First-principles data

PdTa2Te6 (C2/m) by DFT-HSE06 (remark: doubtful: it includes the strain energy of another functional's geometry) -> E_f -0.47 eV/atom
ScTi2Ru3(101) surface (P4/mmm), 11.7 Å film by DFT-HSE06 -> electron work function 3.62 eV